First-principles data

| formula | space group | functional | percentage lattice strain Δa/a at 1% volume dilatation | percentage lattice strain Δc/c at 1% volume dilatation |
|---|---|---|---|---|
| trigonal AgScP$_{2}$Se$_{6}$ | #163 | r2SCAN+rVV10 | 0.14 | 0.71 |